AgNi2O6Te (P1, triclinic), at T = 600 K by r²SCAN+U => wavenumber below which vibrational modes carry 50% of the heat current 57 cm^-1, wavenumber below which vibrational modes carry 90% of the heat current 129 cm^-1
Er2MgSe4 (Fd-3m), at 600 K by r²SCAN+rVV10 => wavenumber below which vibrational modes carry 50% of the heat current 28 cm^-1, wavenumber below which vibrational modes carry 90% of the heat current 79 cm^-1
Gd4O12Zr3 (P-1, triclinic), at T = 600 K by r²SCAN => wavenumber below which vibrational modes carry 50% of the heat current 48 cm^-1, wavenumber below which vibrational modes carry 90% of the heat current 161 cm^-1
CoCu2O3 (Pmmn, orthorhombic), at T = 600 K by r²SCAN+U => wavenumber below which vibrational modes carry 50% of the heat current 67 cm^-1, wavenumber below which vibrational modes carry 90% of the heat current 238 cm^-1
Ba4Ir3TaO12 (R-3m), at 600 K by r²SCAN => wavenumber below which vibrational modes carry 50% of the heat current 59 cm^-1, wavenumber below which vibrational modes carry 90% of the heat current 266 cm^-1
Ca3Se2Te (P-3m1, trigonal), at T = 300 K by r²SCAN+rVV10 => wavenumber below which vibrational modes carry 50% of the heat current 60 cm^-1, wavenumber below which vibrational modes carry 90% of the heat current 127 cm^-1
V3As2O9 (P4bm), at 300 K by r²SCAN+U+rVV10 => wavenumber below which vibrational modes carry 50% of the heat current 65 cm^-1, wavenumber below which vibrational modes carry 90% of the heat current 162 cm^-1
BaSb2Sr2 (P-3m1, trigonal), at T = 300 K by r²SCAN+rVV10 => wavenumber below which vibrational modes carry 50% of the heat current 36 cm^-1, wavenumber below which vibrational modes carry 90% of the heat current 76 cm^-1